We ran HSEsol on ReB4 in P63/mmc and found that its C33 is 1118 GPa, its C44 is 216 GPa and its C66 is 250 GPa.

In experiments on W (Im-3m), the C44 is 151 GPa (bcc, single crystal, 298 K). When tungsten (W) in Im-3m is calculated with PBE, the C33 is 520 GPa, the C44 is 143 GPa and the C66 is 143 GPa.